First-principles data

## Pt₅ZrSi (No. 123)
r²SCAN results
ρ: 16.32 g/cm3
formation energy ΔE_cp relative to the most competing phases: -24 meV/atom
cohesive energy (E_coh): 6.55 eV atom⁻¹
total DOS at the Fermi energy: 0.18 per eV per atom

## ordered NiTe₁.₅Se₀.₅ (No. 186)
r2SCAN+rVV10 results
ρ: 7.40 g/cm3
formation energy ΔE_cp relative to the most competing phases: 26 meV/atom
cohesive energy (E_coh): 3.58 eV atom⁻¹
total DOS at the Fermi energy: 0.49 per eV per atom

## Al₄Tl₈Si₂Te₃Se₁₁ (No. 1)
r²SCAN results
ρ: 5.80 g/cm3
formation energy ΔE_cp relative to the most competing phases: 22 meV/atom
cohesive energy (E_coh): 3.36 eV atom⁻¹

## OsMg₅Te₃₆O₇₈ (No. 143)
r²SCAN results
ρ: 5.92 g/cm3
formation energy ΔE_cp relative to the most competing phases: 24 meV/atom
cohesive energy (E_coh): 3.88 eV atom⁻¹

## SnNb₃CsSb₄ (No. 191)
r2SCAN+rVV10 results
ρ: 6.36 g/cm3
formation energy ΔE_cp relative to the most competing phases: 22 meV/atom
cohesive energy (E_coh): 4.35 eV atom⁻¹
total DOS at the Fermi energy: 0.26 per eV per atom

## Al₃CuO₆ (No. 148)
r²SCAN results
ρ: 4.57 g/cm3
formation energy ΔE_cp relative to the most competing phases: 45 meV/atom
cohesive energy (E_coh): 5.76 eV atom⁻¹

## AlScO₃ perovskite
r²SCAN results
ρ: 4.30 g/cm3
formation energy ΔE_cp relative to the most competing phases: 14 meV/atom
cohesive energy (E_coh): 6.79 eV atom⁻¹
lab value: density = 4.28 g/cm³ (perovskite)

## Zn₃AsTe₂ (No. 44)
r2SCAN+rVV10 results
ρ: 5.66 g/cm3
formation energy ΔE_cp relative to the most competing phases: 100 meV/atom
cohesive energy (E_coh): 2.51 eV atom⁻¹
total DOS at the Fermi energy: 0.41 per eV per atom

## Al13AsP10Se3 (P3)
r2SCAN+rVV10 results
ρ: 2.80 g/cm3
formation energy ΔE_cp relative to the most competing phases: 18 meV/atom
cohesive energy (E_coh): 4.28 eV atom⁻¹

## ZrLu₄CaN₆ (No. 12)
r²SCAN results
ρ: 9.49 g/cm3
formation energy ΔE_cp relative to the most competing phases: 15 meV/atom
cohesive energy (E_coh): 6.41 eV atom⁻¹

## SnBa₃S₅ (No. 130)
r2SCAN+rVV10 results
ρ: 4.48 g/cm3
formation energy ΔE_cp relative to the most competing phases: 19 meV/atom
cohesive energy (E_coh): 4.69 eV atom⁻¹

## BiAsO3 (P212121)
r²SCAN results
ρ: 7.20 g/cm3
formation energy ΔE_cp relative to the most competing phases: 51 meV/atom
cohesive energy (E_coh): 4.03 eV atom⁻¹

## Ru₂VSc (No. 123)
r²SCAN results
ρ: 8.38 g/cm3
formation energy ΔE_cp relative to the most competing phases: -23 meV/atom
cohesive energy (E_coh): 5.84 eV atom⁻¹
total DOS at the Fermi energy: 0.29 per eV per atom

## HfZnK₂SeS₃ (No. 8)
r²SCAN results
ρ: 4.31 g/cm3
formation energy ΔE_cp relative to the most competing phases: 32 meV/atom
cohesive energy (E_coh): 4.09 eV atom⁻¹

## Cu2CdO4 (Fddd)
r²SCAN results
ρ: 6.06 g/cm3
formation energy ΔE_cp relative to the most competing phases: 69 meV/atom
cohesive energy (E_coh): 3.69 eV atom⁻¹

## Sc4WRu5 (P4/m)
r²SCAN results
ρ: 9.01 g/cm3
cohesive energy (E_coh): 6.11 eV atom⁻¹
total DOS at the Fermi energy: 0.345 per eV per atom

## TiCa₂O₄ (No. 61)
r²SCAN results
ρ: 3.68 g/cm3
formation energy ΔE_cp relative to the most competing phases: 23 meV/atom
cohesive energy (E_coh): 6.25 eV atom⁻¹

## Cs₂PbC₁₄Bi₆ (No. 174)
r2SCAN+rVV10 results
ρ: 5.97 g/cm3
formation energy ΔE_cp relative to the most competing phases: 56 meV/atom
cohesive energy (E_coh): 5.61 eV atom⁻¹
total DOS at the Fermi energy: 0.26 per eV per atom

## Ag2GeS3 (Pnnm)
r2SCAN+rVV10 results
ρ: 4.92 g/cm3
formation energy ΔE_cp relative to the most competing phases: 26 meV/atom
cohesive energy (E_coh): 3.54 eV atom⁻¹
lab value: Ag2GeS3 (orthorhombic, Cmc21): density = 4.828 g/cm³ (calculated from lattice parameters, X-ray)

## CdCuLiGeS₄ (No. 7)
r²SCAN results
ρ: 3.85 g/cm3
formation energy ΔE_cp relative to the most competing phases: 2 meV/atom
cohesive energy (E_coh): 3.54 eV atom⁻¹

## ordered NiGe₀.₅Si₁.₅ (No. 129)
r²SCAN results
ρ: 5.59 g/cm3
formation energy ΔE_cp relative to the most competing phases: 49 meV/atom
cohesive energy (E_coh): 4.82 eV atom⁻¹
total DOS at the Fermi energy: 0.32 per eV per atom

## Pt₃V (No. 194)
r²SCAN results
ρ: 17.90 g/cm3
formation energy ΔE_cp relative to the most competing phases: 25 meV/atom
cohesive energy (E_coh): 5.93 eV atom⁻¹
total DOS at the Fermi energy: 1.14 per eV per atom

## Ga₁₉K₁₃S₃₂ (No. 1)
r2SCAN+rVV10 results
ρ: 3.06 g/cm3
formation energy ΔE_cp relative to the most competing phases: 45 meV/atom
cohesive energy (E_coh): 3.74 eV atom⁻¹

## Ti6RhGa (Pm-3)
r²SCAN results
ρ: 5.96 g/cm3
formation energy ΔE_cp relative to the most competing phases: 36 meV/atom
cohesive energy (E_coh): 4.94 eV atom⁻¹
total DOS at the Fermi energy: 0.67 per eV per atom